DFT results

formula	case	functional	remark	result
a-In-Ga-O (cation ratio In:Ga = 2:1)	In atom (with a share of the trapped electrons; neighbours O at 2.21, 2.25, 2.31, 2.35 and 2.40 Å; nearest metal In at 2.84 Å; 5.91 Å from the defect) at interstitial H (charge -1; as a hydroxyl; nearest metals In at 2.5 Å, In at 2.6 Å, In at 2.7 Å, Ga at 2.8 Å and Ga at 3.1 Å)	r²SCAN ΔSCF	not checked against measurements; a learned potential made the glass; metals trap two of the electrons, and in HSE06 such forms are almost never as stable as charge +1; includes a lasting rearrangement of the glass; without the cell's charged background, about 0.2 eV higher per unit of positive charge	ΔE_B(In 3d) with respect to the pristine-film In average -0.29 eV
a-In-Zn-O (cation ratio In:Zn = 2:1)	In atom (with a share of the trapped electrons; neighbours O at 2.12, 2.13, 2.16 and 2.47 Å; nearest metal In at 3.07 Å; 1.64 Å from the defect) at an O vacancy (charge 0; the missing O was bonded to 3 In; nearest metals In at 1.6 Å, In at 2.0 Å, In at 2.1 Å, Zn at 3.6 Å and Zn at 3.6 Å)	r²SCAN ΔSCF	not checked against measurements; a learned potential made the glass	ΔE_B(In 3d) with respect to the pristine-film In average -0.21 eV
InP (indium monophosphide)	(Si_In + P_In) complex, charge +1, atom: In with 4 P at 2.54 to 2.64 Å, 4.1 Å from the defect	PBEsol ΔSCF on r²SCAN geometries	such values missed their lab check, which had only other elements; one k-point can split like atoms by about 0.3 eV	In 3d core-level binding energy shift from the defect-free crystal 0.41 eV
amorphous mixed oxide of indium, gallium and zinc in the atomic proportions 4:1:1	In atom (with a share of the trapped electrons; neighbours O at 2.19, 2.22, 2.38 and 2.50 Å; nearest metal Ga at 2.70 Å; 1.72 Å from the defect) at an O vacancy holding one H (charge -1; as H on metal; the missing O was bonded to 2 In, 1 Ga and 1 Zn; nearest metals In at 1.7 Å, Ga at 1.8 Å, Zn at 2.3 Å, In at 2.5 Å and Zn at 3.8 Å)	LAK ΔSCF on r²SCAN geometries	not checked against measurements; a learned potential made the glass; metals trap two of the electrons, and in HSE06 such forms are almost never as stable as charge +1; without the cell's charged background, about 0.2 eV higher per unit of positive charge	ΔE_B(In 3d) with respect to the pristine-film In average 0.27 eV
a-HfO2 on a-InGaZnO4	In atom (bonded to 5 O at 2.03 to 2.29 Å; 2.7 Å from the defect's centre; 1.3 Å into the amorphous InGaZnO4 from the interface) at an O vacancy (charge +2; 2.4 Å into the amorphous InGaZnO4 from the interface) in a stack	r²SCAN ΔSCF on HSE06 geometries	atoms' shifts narrowly missed their lab check; one small model of the interface; includes a wider rearrangement of the stack; atoms move off their sites	In 3d CLS vs. the same atom with the defect absent 0.50 eV
amorphous mixed oxide of indium, gallium and zinc in the atomic proportions 1:4:1	In atom (neighbours O at 2.03, 2.15, 2.16, 2.18, 2.32 and 2.34 Å; nearest metal Ga at 2.97 Å; 2.87 Å from the defect) at interstitial H (charge +1; as a hydroxyl; nearest metals Ga at 2.2 Å, Zn at 2.4 Å, Ga at 2.7 Å, In at 2.8 Å and In at 2.9 Å)	r²SCAN ΔSCF	not checked against measurements; a learned potential made the glass; without the cell's charged background, about 0.2 eV higher per unit of positive charge	ΔE_B(In 3d) with respect to the pristine-film In average 0.00 eV
amorphous mixed oxide of indium, gallium and zinc in the atomic proportions 2:3:1	In atom (with a share of the trapped electrons; neighbours O at 2.18, 2.19, 2.23 and 2.24 Å; nearest metal Ga at 2.69 Å; 3.87 Å from the defect) at an O vacancy holding one H (charge -1; as H on metal; the missing O was bonded to 1 In, 1 Ga and 2 Zn; nearest metals Zn at 1.8 Å, Zn at 1.9 Å, Ga at 2.1 Å, In at 2.4 Å and In at 3.4 Å)	HSE06 ΔSCF on r²SCAN geometries	not checked against measurements; a learned potential made the glass; metals trap two of the electrons, and in HSE06 such forms are almost never as stable as charge +1; without the cell's charged background, about 0.2 eV higher per unit of positive charge	ΔE_B(In 3d) with respect to the pristine-film In average -0.67 eV
a-InGaZnO4 cooled at a rate of 3 × 10¹² K/s	In atom (with a share of the trapped electrons; neighbours O at 2.22, 2.27, 2.34 and 2.39 Å; H at 2.12 Å; nearest metal In at 2.84 Å; 1.73 Å from the defect) at an O vacancy holding one H (charge -1; as H on metal; the missing O was bonded to 2 In and 2 Zn; nearest metals In at 1.7 Å, Zn at 1.9 Å, In at 2.1 Å, Zn at 2.4 Å and Ga at 3.4 Å)	LAK ΔSCF on r²SCAN geometries	not checked against measurements; a learned potential made the glass; it may ionize in a larger cell; metals trap two of the electrons, and in HSE06 such forms are almost never as stable as charge +1; without the cell's charged background, about 0.2 eV higher per unit of positive charge	ΔE_B(In 3d) with respect to the pristine-film In average 0.14 eV
amorphous mixed oxide of indium, gallium and zinc in the atomic proportions 10:1:1	In atom (with a share of the trapped electrons; neighbours O at 2.09, 2.20, 2.31 and 2.32 Å; nearest metal In at 2.89 Å; 2.71 Å from the defect) at interstitial H (charge -1; as a hydroxyl; nearest metals Ga at 2.5 Å, In at 2.7 Å, In at 2.9 Å, In at 2.9 Å and In at 2.9 Å)	r²SCAN ΔSCF	not checked against measurements; a learned potential made the glass; metals trap two of the electrons, and in HSE06 such forms are almost never as stable as charge +1; without the cell's charged background, about 0.2 eV higher per unit of positive charge	ΔE_B(In 3d) with respect to the pristine-film In average -0.31 eV
a-HfO2 on a-In3GaZn2O8	In atom (bonded to 1 H at 1.83 Å and 4 O at 2.02 to 2.19 Å; bonded to the added H; 1.3 Å into the amorphous In3GaZn2O8 from the interface) at an O vacancy with added 2 H (charge +2; 1.3 Å into the amorphous In3GaZn2O8 from the interface) in a stack	HSE06 ΔSCF	atoms' shifts narrowly missed their lab check; one small model of the interface	In 3d CLS vs. mean BE inside defect-free a-In3GaZn2O8 0.50 eV
amorphous In2O3	In atom (with a share of the trapped electrons; neighbours O at 2.08, 2.20, 2.23 and 2.27 Å; nearest metal In at 3.09 Å; 1.98 Å from the defect) at an O vacancy (charge 0; the missing O was bonded to 4 In; nearest metals In at 1.7 Å, In at 2.0 Å, In at 2.3 Å, In at 2.7 Å and In at 3.4 Å)	r²SCAN ΔSCF	not checked against measurements; a learned potential made the glass	ΔE_B(In 3d) with respect to the pristine-film In average -0.12 eV
a-In-Ga-O (cation ratio In:Ga = 3:1)	metal with a share of the trapped electrons at an O vacancy holding one H (charge -1; with two electrons trapped on metals)	r²SCAN ΔSCF	not checked against measurements; a learned potential made the glass; without the cell's charged background, about 0.2 eV higher per unit of positive charge; most sites may ionize in a larger cell; some sites aren't minima in HSE06; some sites include a lasting rearrangement of the glass; most sites are probably less stable than at charge +1	average In 3d binding energy shift of the 3 In atoms coordinated by 3 O, with respect to the In average in the defect-free film -0.37 eV; average In 3d binding energy shift of the 14 In atoms coordinated by 4 O, with respect to the In average in the defect-free film -0.53 eV; average In 3d binding energy shift of the 6 In atoms coordinated by 5 O, with respect to the In average in the defect-free film -0.42 eV
a-In-Zn-O (cation ratio In:Zn = 1:2)	In atom (with a share of the trapped electrons; neighbours O at 2.17, 2.20, 2.26 and 2.29 Å; nearest metal Zn at 2.76 Å; 2.33 Å from the defect) at an O vacancy holding one H (charge -1; as H on metal; the missing O was bonded to 2 In and 2 Zn; nearest metals Zn at 1.9 Å, In at 2.1 Å, In at 2.3 Å, Zn at 2.7 Å and Zn at 3.2 Å)	HSE06 ΔSCF on r²SCAN geometries	not checked against measurements; a learned potential made the glass; it may ionize in a larger cell; metals trap two of the electrons, and in HSE06 such forms are almost never as stable as charge +1; without the cell's charged background, about 0.2 eV higher per unit of positive charge	ΔE_B(In 3d) with respect to the pristine-film In average -0.68 eV
Ge (germanium)	(Li_i + In_Ge) complex, at the measured lattice, charge 0, atom: In with 4 Ge at 2.51 to 2.60 Å and 1 Li at 2.59 Å, part of the defect	r²SCAN ΔSCF	such values missed their lab check, which had only other elements; one k-point can split like atoms by about 0.3 eV	In 3d XPS chemical shift vs. In on the Ge site (q = -1) 0.43 eV; In 3d initial-state CLS vs. In_Ge (q = -1) 0.45 eV; final-state relaxation contribution to the In 3d BE shift (reference: In on the Ge sublattice at charge -1) -0.02 eV
amorphous mixed oxide of indium, gallium and zinc in the atomic proportions 3:2:1	In atom (neighbours O at 2.01, 2.05, 2.07, 2.25 and 2.44 Å; nearest metal In at 3.06 Å; 2.28 Å from the defect) at an O vacancy (charge +2; the missing O was bonded to 3 In and 1 Ga; nearest metals In at 2.3 Å, In at 2.4 Å, Ga at 2.4 Å, In at 2.5 Å and Ga at 3.7 Å)	HSE06 ΔSCF on r²SCAN geometries	not checked against measurements; a learned potential made the glass; without the cell's charged background, about 0.2 eV higher per unit of positive charge	ΔE_B(In 3d) with respect to the pristine-film In average 0.57 eV
a-In-Zn-O (cation ratio In:Zn = 5:1)	metal with a share of the trapped electrons at an O vacancy (charge 0)	LAK ΔSCF on r²SCAN geometries	not checked against measurements; a learned potential made the glass; most sites may ionize in a larger cell; some sites aren't minima in HSE06; some sites include a lasting rearrangement of the glass	mean In 3d core-level binding-energy shift over 33 In sites (relative to the In mean in the defect-free film) -0.26 eV; In 3d BE shift vs. the defect-free film's In mean (lowest of 33 In sites) -0.75 eV; highest In 3d core-level shift among 33 In sites, relative to the mean In 3d binding energy of the defect-free film 0.39 eV; site-to-site variation (1σ) in the In 3d core-level shift across the 33 sites where the atom in question is In 0.30 eV; average In 3d binding energy shift of the 9 In atoms coordinated by 3 O, with respect to the In average in the defect-free film -0.22 eV; average In 3d binding energy shift of the 17 In atoms coordinated by 4 O, with respect to the In average in the defect-free film -0.25 eV
a-SiO2 on a-InGaZnO4	In atom (bonded to 4 O at 1.98 to 2.32 Å; 2.9 Å from the defect's centre; 1.6 Å into the amorphous SiO2 from the interface) at an O vacancy with added N (charge +5; 0.5 Å into the amorphous InGaZnO4 from the interface) in a stack	HSE06 ΔSCF	atoms' shifts narrowly missed their lab check; one small model of the interface; includes a wider rearrangement of the stack; an unsure alignment; atoms move off their sites; the passivant doesn't stay bonded at the defect	In 3d CLS vs. the same atom with the defect absent 2.12 eV
a-HfO2 on a-In2O3	In atom (bonded to 4 O at 2.04 to 2.12 Å and 1 F at 2.21 Å; bonded to the added F; 0.7 Å into the amorphous HfO2 from the interface) at an O vacancy with added F (charge +1; 2.3 Å into the amorphous HfO2 from the interface) in a stack	r²SCAN ΔSCF on HSE06 geometries	atoms' shifts narrowly missed their lab check; one small model of the interface; includes this model's interface dipole	In 3d CLS vs. mean BE inside defect-free a-In2O3 0.39 eV
amorphous mixed oxide of indium, gallium and zinc in the atomic proportions 5:1:6	In atom (neighbours O at 2.08, 2.08, 2.11, 2.12 and 2.25 Å; nearest metal Zn at 3.07 Å; 2.55 Å from the defect) at interstitial H (charge +1; as a hydroxyl; nearest metals In at 2.5 Å, In at 2.6 Å, In at 2.7 Å, Ga at 2.7 Å and Zn at 3.0 Å)	HSE06 ΔSCF on r²SCAN geometries	not checked against measurements; a learned potential made the glass; without the cell's charged background, about 0.2 eV higher per unit of positive charge	ΔE_B(In 3d) with respect to the pristine-film In average 0.36 eV
amorphous In-Ga-Zn oxide (In:Ga:Zn = 3:1:2)	metal with a share of the trapped electrons at an O vacancy (charge 0)	HSE06 ΔSCF on r²SCAN geometries	not checked against measurements; a learned potential made the glass; some sites may ionize in a larger cell; some sites include a lasting rearrangement of the glass	average In 3d binding energy shift of the 11 In atoms coordinated by 5 O, with respect to the In average in the defect-free film -0.37 eV
amorphous In-Zn oxide (In:Zn = 1:1)	In atom (neighbours O at 2.07, 2.07, 2.22 and 2.33 Å; H at 1.89 Å; nearest metal Zn at 3.08 Å; 1.89 Å from the defect) at an O vacancy holding two H (charge 0; as two H on metals; the missing O was bonded to 2 In and 2 Zn; nearest metals Zn at 2.0 Å, In at 2.1 Å, Zn at 2.5 Å, In at 2.7 Å and In at 3.4 Å)	HSE06 ΔSCF on r²SCAN geometries	not checked against measurements; a learned potential made the glass; the structure isn't a minimum in HSE06	ΔE_B(In 3d) with respect to the pristine-film In average 0.06 eV
amorphous In-Ga-Zn oxide (In:Ga:Zn = 1:3:6)	In atom (with a share of the trapped electrons; neighbours O at 2.07, 2.18, 2.27 and 2.44 Å; nearest metal Ga at 2.59 Å; 2.16 Å from the defect) at an O vacancy holding one H (charge -1; as H on metal; the missing O was bonded to 1 In, 1 Ga and 2 Zn; nearest metals Zn at 1.9 Å, Zn at 2.0 Å, Ga at 2.0 Å, In at 2.2 Å and Zn at 2.8 Å)	r²SCAN ΔSCF	not checked against measurements; a learned potential made the glass; it may ionize in a larger cell; metals trap two of the electrons, and in HSE06 such forms are almost never as stable as charge +1; without the cell's charged background, about 0.2 eV higher per unit of positive charge	ΔE_B(In 3d) with respect to the pristine-film In average -0.65 eV
a-In-Ga-O (cation ratio In:Ga = 1:2)	In atom (neighbours O at 2.04, 2.07, 2.14, 2.18 and 2.38 Å; nearest metal Ga at 2.91 Å; 3.25 Å from the defect) at an O vacancy (charge +2; the missing O was bonded to 1 In and 2 Ga; nearest metals Ga at 2.1 Å, Ga at 2.4 Å, Ga at 2.8 Å, In at 3.2 Å and Ga at 3.4 Å)	HSE06 ΔSCF on r²SCAN geometries	not checked against measurements; a learned potential made the glass; includes a lasting rearrangement of the glass; without the cell's charged background, about 0.2 eV higher per unit of positive charge	ΔE_B(In 3d) with respect to the pristine-film In average 0.43 eV
amorphous mixed oxide of indium, gallium and zinc in the atomic proportions 2:1:3	In atom (neighbours O at 2.01, 2.09, 2.09 and 2.11 Å; nearest metal In at 3.11 Å; 2.25 Å from the defect) at an O vacancy (charge +2; the missing O was bonded to 2 In and 2 Zn; nearest metals Zn at 2.1 Å, In at 2.3 Å, In at 2.3 Å, Zn at 2.4 Å and Zn at 3.5 Å)	LAK ΔSCF on r²SCAN geometries	not checked against measurements; a learned potential made the glass; without the cell's charged background, about 0.2 eV higher per unit of positive charge	ΔE_B(In 3d) with respect to the pristine-film In average 0.51 eV